Simulation summary

[PBE+D3(BJ)] SbVSe4 in No. 187: density ρ = 6.067 g cm⁻³, average distance from each atom to its closest neighbor = 2.653 Å, length of lattice vector a = 3.469 Å, c = 12.84 Å, average Se-site bond length (3 nearest neighbors) = 2.653 Å